Within r2SCAN meta-GGA, Mg2Pd4Pt3 intermetallic (space group C2/m, #12) is found to have a formation energy of -0.46 eV/atom.

gallium diiodide (GaI2) (space group C2/m, #12) was studied in r2SCAN+rVV10, where its formation energy equals -0.50 eV/atom.

Within r2SCAN meta-GGA, Ca2NiIr3As4 (space group P-4m2) is found to have a Bader volume averaged over Ca sites of 13.2 Å3, a Bader volume averaged over Ni sites of 14.2 Å3, a Bader volume averaged over Ir sites of 22.1 Å3 and a Bader volume averaged over As sites of 17.9 Å3.

Within r2SCAN meta-GGA, Rb3TaH8 (rubidium tantalum hydride) (space group C2/c, #15) is found to have a number of electrons in occupied 4p states per Rb atom of 6.0, a Rb 4p-band center vs. VBM (occupied states) of -9.57 eV, a number of electrons in occupied 5d states per Ta atom of 3.8, a Ta 5d-band center vs. VBM (occupied states) of -0.54 eV, a number of electrons in occupied 1s states per H atom of 1.3 and a H 1s-band center vs. VBM (occupied states) of -0.81 eV.